Task: estimate the MEAM (force field) result for MnNi4 [I4/m, tetragonal].
Answer: C44 101.6 GPa, ν_VRH 0.320, polycrystalline P-wave velocity 5.762 km s⁻¹, polycrystalline transverse sound velocity 2.967 km s⁻¹ and Debye temperature from elastic constants 441.7 K

Q: What does SevenNet-0 (machine-learned potential) give for Mg2Hf7O16 [R-3, rhombohedral]?
A: The C44 is 87.93 GPa, the ν_VRH is 0.315, the polycrystalline P-wave velocity is 5.606 km s⁻¹, the polycrystalline transverse sound velocity is 2.911 km s⁻¹ and the Debye temperature from elastic constants is 423.5 K.

Task: estimate the DFT (PBEsol) result for InV4NiSe8 [F-43m].
Answer: C44 39.15 GPa, maximum atom-resolved spin moment 1.203 μ_B, ν_VRH 0.337, polycrystalline P-wave velocity 4.860 km s⁻¹, polycrystalline transverse sound velocity 2.411 km s⁻¹ and Debye temperature from elastic constants 298.3 K

Q: What does SevenNet-l3i5 (machine-learned potential) give for Ga7P5Sb2 [R3m, rhombohedral]?
A: The C44 is 28.86 GPa, the ν_VRH is 0.284, the Vickers hardness (empirical model) is 4.775 GPa, the polycrystalline P-wave velocity is 4.803 km s⁻¹, the polycrystalline transverse sound velocity is 2.638 km s⁻¹ and the Debye temperature from elastic constants is 307.2 K.

Task: estimate the EAM (force field) result for Ta5WCo4 [P4/mmm, tetragonal].
Answer: C44 86.56 GPa, ν_VRH 0.380, polycrystalline P-wave velocity 3.961 km s⁻¹, polycrystalline transverse sound velocity 1.745 km s⁻¹ and Debye temperature from elastic constants 239.0 K

Task: estimate the PET-MAD-S 1.6 (machine-learned potential) result for Cd3PtGa3Ge2 [P-62m].
Answer: C44 13.21 GPa, ν_VRH 0.431, polycrystalline P-wave velocity 3.192 km s⁻¹, polycrystalline transverse sound velocity 1.109 km s⁻¹ and Debye temperature from elastic constants 140.9 K

Task: estimate the PET-MAD-S 1.6 (machine-learned potential) result for Pb5GeSe3S3 [P4/mmm] (on the lattice of Pb5SnSe3S3).
Answer: C44 8.56 GPa, ν_VRH 0.310, polycrystalline P-wave velocity 3.222 km s⁻¹, polycrystalline transverse sound velocity 1.691 km s⁻¹ and Debye temperature from elastic constants 185.7 K

Task: estimate the DFT (r2SCAN) result for TaCu4Al3 [P4/mmm, tetragonal].
Answer: C44 123.4 GPa, ν_VRH 0.280, polycrystalline P-wave velocity 5.671 km s⁻¹, polycrystalline transverse sound velocity 3.136 km s⁻¹ and Debye temperature from elastic constants 439.1 K

Q: What does MACE-MPA-0 (machine-learned potential) give for Ba2SrInO [P4/mmm]?
A: The C44 is 29.79 GPa, the ν_VRH is 0.243, the polycrystalline P-wave velocity is 3.507 km s⁻¹, the polycrystalline transverse sound velocity is 2.043 km s⁻¹ and the Debye temperature from elastic constants is 211.9 K.

Task: estimate the rigid-ion Morse (force field) result for Ba3CaGe2O8 [P-3m1, trigonal].
Answer: C44 31.36 GPa, ν_VRH 0.263, polycrystalline P-wave velocity 4.817 km s⁻¹, polycrystalline transverse sound velocity 2.733 km s⁻¹ and Debye temperature from elastic constants 355.9 K

Q: What does MACE-MPA-0 (machine-learned potential) give for Nb4B2GeSe [P-6m2, hexagonal]?
A: The C44 is 91.11 GPa, the ν_VRH is 0.276, the polycrystalline P-wave velocity is 5.759 km s⁻¹, the polycrystalline transverse sound velocity is 3.204 km s⁻¹ and the Debye temperature from elastic constants is 431.9 K.

Task: estimate the PET-OMat-S (machine-learned potential) result for La3CoGa5 [P-62m, hexagonal].
Answer: C44 52.75 GPa, ν_VRH 0.291, polycrystalline P-wave velocity 3.875 km s⁻¹, polycrystalline transverse sound velocity 2.105 km s⁻¹ and Debye temperature from elastic constants 249.3 K

Task: estimate the DFT (PBEsol) result for Mn5Fe2Pd7 [P4/mmm, tetragonal] (remark: not the ground state).
Answer: C44 84.19 GPa and maximum atom-resolved spin moment 3.950 μ_B

Task: estimate the PET-OMat-S (machine-learned potential) result for BaPdIrSi2 [I-4m2, tetragonal].
Answer: C44 39.67 GPa, ν_VRH 0.283, polycrystalline P-wave velocity 3.599 km s⁻¹, polycrystalline transverse sound velocity 1.979 km s⁻¹ and Debye temperature from elastic constants 236.8 K

Q: What does MACE-MPA-0 (machine-learned potential) give for MnPd2In [I4/mmm, tetragonal] (remark: doubtful: it relaxed to a cell whose proportions differ from the given one's by over 8%)?
A: The C44 is 74.33 GPa, the ν_VRH is 0.353, the polycrystalline P-wave velocity is 4.358 km s⁻¹, the polycrystalline transverse sound velocity is 2.076 km s⁻¹ and the Debye temperature from elastic constants is 273.4 K.

Q: What does PET-OMat-S (machine-learned potential) give for Nb6V7 [R-3m, rhombohedral]?
A: The C44 is 49.02 GPa, the ν_VRH is 0.373, the polycrystalline P-wave velocity is 5.574 km s⁻¹, the polycrystalline transverse sound velocity is 2.506 km s⁻¹ and the Debye temperature from elastic constants is 334.4 K.